With r2SCAN+rVV10, we obtain for Ba4Se3Br [I4/mmm] a phonon mean free path at 50% cumulative lattice thermal conductivity at room temperature (BTE, r2SCAN) of 40.4 nm and a τ_4ph⁻¹/τ_tot⁻¹ for heat-carrying modes (r2SCAN-BTE, T = 300 K) of 16.0 %.
With r2SCAN+rVV10, we obtain for In2BiP [I-42d] a phonon mean free path at 50% cumulative lattice thermal conductivity at room temperature (BTE, r2SCAN) of 145.0 nm and a τ_4ph⁻¹/τ_tot⁻¹ for heat-carrying modes (r2SCAN-BTE, T = 300 K) of 22.0 %.
With DFT-r2SCAN, we obtain for TiMoN2 [Pmmn] a phonon mean free path at 50% cumulative lattice thermal conductivity at room temperature (BTE, r2SCAN) of 104.9 nm and a τ_4ph⁻¹/τ_tot⁻¹ for heat-carrying modes (r2SCAN-BTE, T = 300 K) of 1.9 %.
With r2SCAN+rVV10, we obtain for Bi2Sb2Te3Se3 [R3m] a phonon mean free path at 50% cumulative lattice thermal conductivity at room temperature (BTE, r2SCAN) of 26.2 nm, an isotopically pure average lattice thermal conductivity at room temperature (r2SCAN, BTE) of 1.45 W/m-K and a τ_4ph⁻¹/τ_tot⁻¹ for heat-carrying modes (r2SCAN-BTE, T = 300 K) of 7.0 %.